formula & space group & case & theory & energy relative to the unstrained cell [meV/atom] & mean in-plane stress, positive in tension [GPa] \\
\hline
ordered Ba0.5Sr0.5Ti0.5Zr0.5O3 & F-43m & -1.6% biaxial strain in the (001) plane & rigid-ion Morse (force field) & 6.692 & -5.155 \\